Simulation summary

We ran r²SCAN on a (0001) slab of Fe (elemental iron) (R-3m, No. 166) (d_slab = 3.9 Å) and found that its N(E) within ~0.2 eV of EF is 1.926 states/eV per atom.